Computed values

r²SCAN+rVV10 gives orthorhombic C₂H₇NaO₄S₂ (No. 33) an average partial charge on sodium by Bader partitioning of 0.90 e, an average partial charge on hydrogen by Bader partitioning of 0.22 e, an average partial charge on carbon by Bader partitioning of -0.10 e, an average partial charge on oxygen by Bader partitioning of -1.38 e and an average partial charge on sulfur by Bader partitioning of 1.66 e.

r²SCAN+rVV10 gives rhombohedral Sn₂Ag₄Se₅ (No. 166) a N(E_F) including spin-orbit coupling of 0.49 per eV per atom.

r²SCAN gives orthorhombic Cr₆WV₅ (No. 65) a net magnetization of 0.26 T and a spin polarization of the density of states at the Fermi level of -60 %.

r²SCAN predicts that trigonal Y₂CH₂ (No. 164) (remark: metallic, and in good metals electrons carry most of the heat) has a bulk modulus divided by modulus of rigidity of 1.40, a longitudinal speed of sound of 6.51 km s⁻¹, a transverse wave speed c_T of 3.94 km s⁻¹, a Debye sound velocity v_D of 4.35 km s⁻¹, a Debye temperature θ_D of 538 K and a κ_min of 1.4 W m⁻¹ K⁻¹.

r²SCAN+rVV10 gives triclinic C₂₁H₁₄ClNO (No. 2) an E_f of -0.03 eV atom⁻¹.

r²SCAN+U gives orthorhombic V₂MnFr₂O₆Br₂ (No. 35) a manganese 3d occupation number per atom of 5.2, an occupied Mn 3d band center relative to the valence band maximum of -2.48 eV, a vanadium 3d occupation number per atom of 2.9, an occupied V 3d band center relative to the valence band maximum of -4.10 eV, an oxygen 2p occupation number per atom of 4.8 and an occupied O 2p band center relative to the valence band maximum of -3.19 eV.

r²SCAN gives orthorhombic BiGaMg₁₄ (No. 38) a single-crystal elastic constant C11 of 73.8 GPa, a single-crystal elastic constant C12 of 25.2 GPa, a single-crystal elastic constant C13 of 25.3 GPa, a single-crystal elastic constant C22 of 69.1 GPa, a single-crystal elastic constant C23 of 29.6 GPa and a single-crystal elastic constant C33 of 68.1 GPa.

r²SCAN predicts that hexagonal CuZr₆P₂ (No. 189) has an average partial charge on zirconium by Bader partitioning of 0.97 e, an average partial charge on copper by Bader partitioning of -1.86 e and an average partial charge on phosphorus by Bader partitioning of -1.98 e.

r²SCAN+rVV10 gives WMo3Se4S4 (P3m1) a dE_g/dP of -22.3 meV/GPa, a computed ∂E_g/∂(ln V) of 0.89 eV, a computed rate of change of the minimum vertical gap with the natural logarithm of volume of -1.84 eV and a bulk modulus (K) of 39.9 GPa.

r²SCAN+rVV10 gives monoclinic HgAg₂GeSe₂S₂ (No. 5) a dE_g/dP of 170 meV/GPa, a computed ∂E_g/∂(ln V) of -6.80 eV, a computed rate of change of the minimum vertical gap with the natural logarithm of volume of -6.80 eV and a bulk modulus (K) of 40.0 GPa.

r²SCAN+rVV10 predicts that orthorhombic UCoCsS₃ (No. 63) has an average partial charge on cesium by Bader partitioning of 0.81 e, an average partial charge on cobalt by Bader partitioning of 0.62 e, an average partial charge on uranium by Bader partitioning of 2.01 e and an average partial charge on sulfur by Bader partitioning of -1.15 e.

r²SCAN gives Zr3Co2Ru (P4/mmm) a volume per atom of 16.8 Å3/atom.

r²SCAN predicts that rhombohedral Sn₆LaSr (No. 166) has a density of states at the Fermi energy of 0.52 per eV per atom.

r²SCAN predicts that tetragonal PdRhRu (No. 129) has an average partial charge on ruthenium by Bader partitioning of 0.11 e, an average partial charge on rhodium by Bader partitioning of -0.05 e and an average partial charge on palladium by Bader partitioning of -0.06 e.

r²SCAN gives tetragonal TaIrZnO₆ (No. 102) a minimum iridium–oxygen bond distance d_min of 1.91 angstrom, a minimum tantalum–oxygen bond distance d_min of 1.97 angstrom and a minimum zinc–oxygen bond distance d_min of 2.03 angstrom.

r²SCAN shifted to the HSE06 gap predicts that tetragonal PaLaGe₂O₈ (No. 119) has a n(E ⊥ c) at 589 nm of 1.96 and a n_c(589 nm) of 2.04.